- otherwise uncovered (001) face of silicon in its 2×1 reconstruction, loss peak (mostly the Ge-H stretch of GeH bonded to three Si) in the infrared difference spectrum (after less before, reacting groups only, field normal to the surface, 20 cm-1 line width) of the step H* + H* → H2(g) (at the two atoms of one dimer (Si-H and Ge-H)), slab model with a cell area of 2.4 nm²: r2SCAN+rVV10 (remark: not checked against measurements; this method's intensities are noisy on Si and Ge, and weak ones by twofold or more; the product may have lower forms) loss of infrared intensity per cell, expressed as that of a single line of equal height 18 km/mol
- SnTa3S6 [P6_3/mcm, no. 193], r²SCAN geometry: LAK + Boltzmann transport with a constant mean free path (remark: not checked against measurements) relative resistivity change in a transverse magnetic field (orbital effect, averaged over three axes, B times mean free path of 100 T nm) 2.6 %, relative resistivity change in a transverse magnetic field (orbital effect, averaged over three axes, B times mean free path of 1000 T nm) 53 %, orbital LMR at B × MFP = 100 T nm (mean of three axes) 0.054 %, orbital LMR at B × MFP = 1000 T nm (mean of three axes) 0.36 %
- gas-phase dissociation TiCl2(OtBu) → TiCl2 + OtBu: PBE0-D3(BJ)//ωB97X-D3(BJ) (remark: not checked against measurements) BDE(0 K) 4.57 eV
- a (001) superlattice of rock-salt SrO and BaO, 2 and 2 cation planes in turn, stress-free: LDA (remark: not checked against measurements) energy relative to 0.5 rock-salt SrO + 0.5 rock-salt BaO 56.1 meV per formula unit
- CsCl-type IrAl(110) roughened by a two-layer-high mound of about one monolayer of its own atoms, A = 101 Å² per surface cell: r2SCAN (remark: not checked against measurements; a wider cell would probably scatter more) k∥-conserving fraction of electron reflection 0.77, fraction of electrons undergoing interband reflection 0.12
- pristine TiN(100), ordered monolayer of the carboxylic acid C5H10O2 (R-COOH → RCOO* + ½ H2, R = butyl), 3.74 molecules/nm², 1 per cell: r2SCAN+rVV10 on rev-vdW-DF2 geometries (remark: not checked against measurements) reaction energy per molecule relative to the uncoated surface and gas-phase molecules (negative = favorable) -2.80 eV, work function of the surface without the monolayer 2.79 eV
- clean ruthenium (0001) surface, trichloro(cyclopentadienyl)hafnium adsorbed on a full inhibitor layer of acetylacetone (enol) (bound by Hacac → C5H7O2* + ½ H2; 2.5 per nm²), less one molecule per cell,, surface cell area 1.57 nm², p = 10 Pa: transition-state theory on rev-vdW-DF2//r2SCAN+rVV10 (remark: not checked against measurements; with estimated vibrations) log10(equilibrium coverage) of the molecularly adsorbed species at 250 °C, as a fraction of sites and with reactions neglected -5.1
- an O vacancy near the interface of Al2O3 on As-terminated In0.5Ga0.5As(001), 3.6 Å into the amorphous Al2O3 from interface 1, the upper As-terminated (001) face of In0.5Ga0.5As against Al2O3, at a site bonded to 3 Al, Fermi level at the VBM of In0.5Ga0.5As, against O2 molecules: HSE06 (remark: one site in one model; not checked against measurements) ΔE_f, charge state 0 6.59 eV